Compound; Space group; System; Theory; Remark; Result
Zn2SnO4; P4122; ion: H, by: interstitial, directions: 1; r2SCAN (on a learned potential's structures, which DFT didn't relax again where its forces were small, with any size correction from that potential's own relaxations); -; hydrogen interstitial migration energy along the most favorable pathway 0.301 eV
GaMnNi2; #139; (114) surface; DFT (r2SCAN); -; work function φ 4.40 eV
CdP2; Pna21; (010) surface; r2SCAN+rVV10; from the mean of two unlike faces; "semilocal ionisation potential IP = E_vac − E_V 5.45 eV; semi-local DFT electron affinity (EA) 3.86 eV"
BaCu2Se2; #62; -; hybrid DFT (HSE06); -; "N_v*K* for holes (HSE06) 1.2; smallest eigenvalue of the HSE06 hole effective mass tensor 0.28 m_e; HSE06-calculated hole mass m_h along the highest-mass direction 1.14 m_e; min[E_VB1(k) − E_VB2(k)] for the top two valence bands near the VBM (HSE06) 0.12 eV; assured HSE06 complexity factor for holes 1.2; assured valence-band density of states effective mass at the HSE06 level 0.62 m_e"
As2NiU; #129; -; DFT (PBEsol); -; mean atomic volume 17.1 Å³/atom
GaO6Sr2Ta; #87; (001) surface; DFT (r2SCAN); with the H2O split; "energy of adsorption of H2O at a metal or metalloid ion site -1.46 eV; relative energy of adsorption ΔE_ad(CO) − ΔE_ad(H2O) at a surface metal or metalloid ion 0.89 eV"
BiInSe3; #36; -; rev-vdW-DF2; -; magnetic moment 0.00 μB/atom
AuKO; #139; V_K[0], K-rich limit; DFT (r2SCAN); -; E_form 3.36 eV